First-principles data

crystal, space group, case, functional, remark, result
clean (0001) surface of β-Si₃N₄, -, "C atom (in C6H18N3Si; bonded to 3 H and N; C-N 1.49 Å) of reacted SiH(NMe2)3 (split into C6H18N3Si (on N and Si) and H (on N)), coverage 0.67 per nm²", r²SCAN+rVV10, "the surface is metastable, as it has a lower form; other products may be lower", bond distance R(C–H) 1.09 angstrom; z coordinate relative to the highest non-hydrogen atom of the slab without adsorbate 1.9 angstrom
4H-SiC, P63mc, "As on Si's site next to vanadium (V, which isn't a vacancy) on Si's site, on the hexagonal site of Si and the quasi-cubic site of Si, net spin 1 μB at charge +1 and 2 μB at charge 0", HISS + one-dimensional multiphonon theory with HSE06 coupling, "from an extrapolated curve; other routes probably dominate; such values missed their lab check badly, and real capture can be far faster", "hole trapping cross-section at room temperature, direct multiphonon mechanism, trap charge 0 before capture 2.3e-20 cm²"
wurtzite GaN, P63mc, "interstitial Al, charge +1, no free-carrier scattering, 1e20 defects/cm³, averaged over directions", r²SCAN + T-matrix and Boltzmann transport, this method missed its lab check on dopants that give free carriers; the defect's scattering is probably a little low, κ_ph at T = 200 K 118 W m⁻¹ K⁻¹; κ_ph at T = 400 K 69.2 W m⁻¹ K⁻¹; κ_ph at T = 600 K 52.1 W m⁻¹ K⁻¹
a-In–Ga–Zn–O with cation ratio In:Ga:Zn = 3:1:1, -, "In atom (bonded to 6 O at 2.05 to 2.46 Å), defect-free, quenched sample 5", r2SCAN, "such values missed their lab check, which had only other elements; a learned potential made the glass", C_Q(¹¹⁵In) -342 MHz; EFG asymmetry parameter η 0.68
"hydroxylated rutile SnO2(110), with 4.7 terminal OH and 4.7 bridging OH per nm²", -, "ordered monolayer of the silanetriol C4H12O3Si (O-H* + R-Si(OH)3 → O-Si(OH)2R* + H2O, R = butyl)", r²SCAN+rVV10 on rev-vdW-DF2 geometries, "not checked against measurements; sensitive to the slab's thickness; the silanes aren't cross-linked; a small difference, which magnifies errors; at one density or more, includes a rearrangement of the surface", ΔE_rxn per additional molecule for a coverage change from 3.11 to 4.66 nm⁻² (exothermic if negative) -0.4 eV
SiHBr₃* → SiBr₃* + H* step on ZrSi₂(021) with Si termination and axes c < a < b, -, -, RPBE//rev-vdW-DF2, "the reactant is unbound in this method, so this means little", activation barrier relative to the adsorbed reactant 0.22 eV
gas-phase dissociative ionization e⁻ + Se(NEt2)(OH) → Se(OH)⁺ + NEt2 + 2 e⁻, -, -, B2GP-PLYP-D3(BJ)//ωB97X-D3(BJ), not checked against measurements, thermodynamic threshold (T = 0 K) 11.32 eV
clean Si(111) 2×2 adatom structure, -, "reaction Si3H8(g) → Si2H5* + SiH3* (dissociative adsorption; Si2H5 goes to the Si adatom and SiH3 to the Si rest atom) at an adatom and the nearest rest atom (bare Si and bare Si), 1.54 nm² cell", RPBE//r²SCAN+rVV10, not checked against measurements, pre-reaction adsorption energy (negative = energetically favorable) 0.23 eV; reaction energy relative to the separated reactants -1.42 eV
Ti substituting for Si at the Σ3 (112)[11̄0] symmetric tilt grain boundary of fluorite CoSi₂, -, 0.96 solute atoms per nm², PBEsol + Landauer transport, the same calculation in r2SCAN missed its lab check on pure metals' clean boundaries; may not be converged, additional specific resistance due to the solute 0.13 fΩ m²; ASR (area-specific resistance) 1.74 fΩ m²; mean electron reflectivity 58.7 %; Landauer–Büttiker conductance per unit area 0.3378 ×10¹⁵ S/m²
α-cristobalite SiO₂(101) with a single-silanol density of 4.9 nm⁻², -, "reaction O-BCl2* + H2 → O-BHCl* + HCl (co-reactant's ligand exchange; following O-H* + BCl3 → O-BCl2* + HCl; the grafted B is bonded to one O of the surface), 1.63 nm² cell", r²SCAN+rVV10, -, "slab HOMO energy vs. vacuum after reaction (any gas-phase product removed) -8.34 eV; lowest unoccupied eigenvalue of the final-state slab (E_vac = 0, any gas-phase product removed) -1.63 eV; change in slab dipole per cell along the outward normal from before to after the step, once any volatile product has left 0.00 e Å"
pristine (1̄11) facet of m-HfO₂, -, "Hf atom (in C4H12HfN2; bonded to 2 N, and to 3 O of the surface) of the adsorbed product of the step Hf(NMe2)3* → Hf(NMe2)2* + NMe2* (earlier: Hf(NMe2)4 dissociates at its bond to NMe2), coverage 0.76 per nm²", PBEsol ΔSCF on r²SCAN+rVV10 geometries, not checked against measurements; the product may have lower forms; less sure for a transition metal in a compound, Hf 4f7/2 chemical shift ΔE_B relative to Hf with 4 N nearest neighbours in Hf(NMe2)4 vapour 0.62 eV
"AlCl₃/Al₃Ta(110) (Al termination, CH₃O precoverage 8.6 nm⁻²)", -, 1.4 nm² cell, optB88-vdW//rev-vdW-DF2, the same calculation in rev-vdW-DF2 missed its lab check on clean surfaces; the surface itself rearranges; the layer rearranges into a lower form than its reference; it may split as it lands; it binds differently on the clean surface, adsorption energy penalty vs. the clean surface (positive = weaker binding) 1.63 eV
decomposition of surface-bound Ir(cyclo-CH₂CHCHCHCHCH) to adsorbed Ir and adsorbed cyclo-CH₂CHCHCHCHCH on iridium (100), -, -, rev-vdW-DF2, an earlier saddle may be higher, "Ir–C distance in the transition state, breaking bond 3.10 angstrom; transition-state imaginary-mode wavenumber with immobile slab atoms, sign dropped 61 1/cm; Bader charge on the adsorbate in the transition state (net) -0.27 e; zero-point energy correction to the forward activation energy -0.11 eV"
a-In–Ga–Zn–O with cation ratio In:Ga:Zn = 2:1:2, -, "O atom (bonded to 2 In, 1 Ga and 1 Zn; 2.76 Å from the defect) at an O vacancy holding two H (charge +2; as one H on metal and a hydroxyl; the missing O was bonded to 1 In, 1 Ga and 1 Zn; nearest metals Ga at 1.7 Å, In at 2.3 Å, Zn at 2.4 Å, In at 3.3 Å and Zn at 3.4 Å)", r2SCAN, such values missed their lab check; a learned potential made the glass, ¹⁷O quadrupolar coupling constant C_Q 4.43 MHz; EFG asymmetry parameter η 0.36
an intermediate of the gas-phase abstraction MoO2Cl2 + GeH3 → MoO2Cl + GeH3Cl, -, "doublet, with both the old and the new bonds", ωB97X-D3(BJ), -, entropy change from the isolated reactants at 298 K and 1 bar -139.1 J/(mol K); q_Hirshfeld (first reactant fragment) -0.29 e; net spin population on the first reactant fragment 0.97
"indium gallium oxide (amorphous, 3 In per 1 Ga)", -, "In atom (bonded to 6 O at 2.14 to 2.40 Å), defect-free, quenched sample 5", HSE06 on r²SCAN geometries, "such values missed their lab check, which had only other elements; a learned potential made the glass", C_Q(¹¹⁵In) 78 MHz